the gas-phase dissociative ionization e⁻ + Cu(OH)(iPr-amd) → Cu(iPr-amd) + OH⁺ + 2 e⁻ (iPr-amd: N,N'-diisopropylacetamidinato) was studied in r²SCAN-D4//ωB97X-D3(BJ) (remark: not checked against measurements; the double hybrid and the other functionals disagree), where its E_th (thermochemical, 0 K) equals 16.58 eV.

Within B2GP-PLYP-D3(BJ)//ωB97X-D3(BJ), the gas-phase dissociative ionization e⁻ + WO2(OtBu)2 → WO2(OtBu)⁺ + OtBu + 2 e⁻ (remark: not checked against measurements) is found to have an E_th (thermochemical, 0 K) of 13.22 eV.

Within B2GP-PLYP-D3(BJ)//ωB97X-D3(BJ), the gas-phase dissociative ionization e⁻ + TiCl3(dmp) → TiCl2(dmp) + Cl⁺ + 2 e⁻ (dmp: 3-dimethylaminopropyl) (remark: not checked against measurements) is found to have an E_th (thermochemical, 0 K) of 16.65 eV.

Within CCSD(T)//ωB97X-D3(BJ), the gas-phase dissociative ionization e⁻ + HfCl2(OMe)2 → HfCl(OMe)2 + Cl⁺ + 2 e⁻ (remark: not checked against measurements) is found to have an E_th (thermochemical, 0 K) of 18.22 eV.